Simulation summary

[PET-OMat-S (machine-learned potential)] IrPtCo2Si4 in Pm: bulk modulus = 187 GPa
[PBE+D3(BJ)] NbMoS4 in P-6m2, biaxial ε_∥ = +2.4%, (0001) plane: strain normal to the (0001) plane = -0.531 %